DFT results

crystal; system; theory; remark; result
Ca solute atom in the [001]-tilt Σ5 (310) symmetric grain boundary of bcc Mo; solute coverage of one atom per 0.78 nm²; DFT (r2SCAN); this method missed its lab check; segregation energy from a substitutional site in bulk Mo (negative if bound) (most stable site) -1.05 eV
Bi segregated to the coincidence interface between Mo(110) and TiN(001); on the most open Mo position, 1 solute per 0.84 nm², 12:10 surface-cell ratio, 26.2° in-plane rotation, TiN under -1.9% and -4.1% strain; DFT (r2SCAN); "not checked against measurements; an idealized interface, with no sites tried inside the TiN"; segregation energy from a substitutional site in bulk Mo (negative if bound) -0.99 eV